First-principles data

We ran PBEsol on an atomically thin sheet of CdPSe₃ (biaxial in-plane strain ε = +2%) and found that its wavenumber of the lowest-lying optical phonon at the Brillouin zone centre (negative if imaginary) is 11.43 cm^-1. We ran SevenNet-l3i5 (machine-learned potential) on GeSi3 (space group P3m1) (at 0.5 GPa) and found that its wavenumber of the lowest-lying optical phonon at the Brillouin zone centre (negative if imaginary) is 107.6 cm^-1. When FeSeS (space group Pmn21) (-1.2% biaxial strain in the (100) plane) is calculated with PET-OMAD-S (machine-learned potential), the wavenumber of the lowest-lying optical phonon at the Brillouin zone centre (negative if imaginary) is 163.0 cm^-1. When ordered In₀.₅Al₀.₅N (space group P3m1, trigonal) is calculated with MACE-MPA-0 (machine-learned potential), the wavenumber of the lowest-lying optical phonon at the Brillouin zone centre (negative if imaginary) is 139.9 cm^-1. When Mg2PbSi (space group P63/mmc) is calculated with PBEsol, the wavenumber of the lowest-lying optical phonon at the Brillouin zone centre (negative if imaginary) is -108.0 cm^-1. When ordered Sc₀.₈Al₀.₂N (space group C2/m, monoclinic) is calculated with SevenNet-l3i5+D3(BJ) (machine-learned potential), the wavenumber of the lowest-lying optical phonon at the Brillouin zone centre (negative if imaginary) is 172.0 cm^-1. When HgZn₄S₃Se₂ (space group R3m, rhombohedral) is calculated with MACE-MPA-0 (machine-learned potential), the wavenumber of the lowest-lying optical phonon at the Brillouin zone centre (negative if imaginary) is 26.00 cm^-1. When CuAlO₂ (space group R3m, rhombohedral) is calculated with MACE-MPA-0 (machine-learned potential), the wavenumber of the lowest-lying optical phonon at the Brillouin zone centre (negative if imaginary) is 101.3 cm^-1. When rhombohedral KAsF₆ (space group R3̄, rhombohedral) is calculated with PBE (remark: doubtful), the wavenumber of the lowest-lying optical phonon at the Brillouin zone centre (negative if imaginary) is 32.69 cm^-1. When LaTaO₄ (space group P2/c, monoclinic) (+1% uniaxial strain parallel to [001]) is calculated with PBEsol, the wavenumber of the lowest-lying optical phonon at the Brillouin zone centre (negative if imaginary) is 102.3 cm^-1. We ran PET-OMat-S+D3(BJ) (machine-learned potential) on LiAlTe2 (space group I-42d) (on the lattice of LiGaTe2) and found that its wavenumber of the lowest-lying optical phonon at the Brillouin zone centre (negative if imaginary) is 48.39 cm^-1. We ran MACE-MPA-0 (machine-learned potential) on a sheet of PdTe2 and found that its wavenumber of the lowest-lying optical phonon at the Brillouin zone centre (negative if imaginary) is 46.91 cm^-1. When an atomically thin sheet of HfZrN₂I₂ is calculated with PET-OMat-S (machine-learned potential), the wavenumber of the lowest-lying optical phonon at the Brillouin zone centre (negative if imaginary) is 59.37 cm^-1. When Ba₂OTe (space group P3m1, trigonal) (at 1.5 GPa) is calculated with SevenNet-0 (machine-learned potential), the wavenumber of the lowest-lying optical phonon at the Brillouin zone centre (negative if imaginary) is 32.81 cm^-1. We ran MACE-MPA-0 (machine-learned potential) on RhNiAl₂ (space group P4/mmm, tetragonal) (-1.2% uniaxial strain parallel to [001]) and found that its wavenumber of the lowest-lying optical phonon at the Brillouin zone centre (negative if imaginary) is 133.1 cm^-1. When W₂Ni₃Co₃ (space group Amm2, orthorhombic) is calculated with PET-OMat-S (machine-learned potential), the wavenumber of the lowest-lying optical phonon at the Brillouin zone centre (negative if imaginary) is 98.75 cm^-1.